Computed values

hydroxyl-covered anatase TiO2(001) with a terminal OH density of 4.7 × 10¹⁴ cm⁻², Ti atom (in Br2HOTi; bonded to O and 2 Br, and to 2 O of the surface) of the adsorbed product of the step O-TiBr3* + H2O → O-TiBr2(OH)* + HBr (earlier: TiBr4 binds at O-H and loses Br as HBr), adsorbed at an areal density of 0.78/nm² by r²SCAN ΔSCF on r²SCAN+rVV10 geometries (remark: not checked against measurements; the real surface's full reconstruction is left out; the product may have lower forms; less sure for a transition metal in a compound) → core-level Ti 2p3/2 binding-energy shift (relative to Ti bonded to 4 Br in gaseous TiBr4) -1.26 eV, initial-state part of the Ti 2p3/2 shift (relative to Ti bonded to 4 Br in gaseous TiBr4) -0.38 eV, final-state (screening) part of the Ti 2p3/2 shift (relative to Ti bonded to 4 Br in gaseous TiBr4) -0.88 eV